formula; symmetry; case; method; remark; result
C6H18AlCl3N2; Pnma, no. 62; uniaxial [100] strain of -1%; HSE06+D3; -; "longest distance from Al to its first shell of neighbours 2.183 Å; mean transverse strain 0.367 %"
hexagonal Ge2Sb2Te5; P-3m1; +1.5% shear strain between [1-100] and [0001]; r²SCAN+rVV10; doubtful: the k-mesh, or the interpolation on it, may be too coarse; density of states within about 0.2 eV of the Fermi level 0.102 states/eV per atom
Pb2KCuS2F2; P-4m2, no. 115; -; r2SCAN; -; energy of formation -1.14 eV/atom
MnGe2; P4/mmm, no. 123; non-spin-polarized; LDA; -; "density of states within about 0.4 eV of the Fermi level 0.786 states/eV per atom; energy relative to the ferromagnetic start 3.57 meV per Mn atom"